Simulation summary

## YTaBr3Cl5 in P1
PBE+D3(BJ) results
enthalpy of mixing ΔH$_{mix}$ from the P2 end members YTaCl$_8$ and YTaBr$_8$: 0.271 meV/atom